First-principles data

Compound; Case; Theory; Remark; b(⁹¹Zr) (axial hf coupling, A∥ = a + 2b) [MHz]
monoclinic ZrO2; N_{i} center, charge -2, spin 1/2, about C1 symmetry, nucleus: Zr with 7 O at 2.08 to 2.40 Å and 1 N at 2.12 Å, 2.12 Å from the atom with the most spin; PBEsol on HSE06 geometries; "this charge is never the stable one; the isotropic part lacks core polarization"; 0.15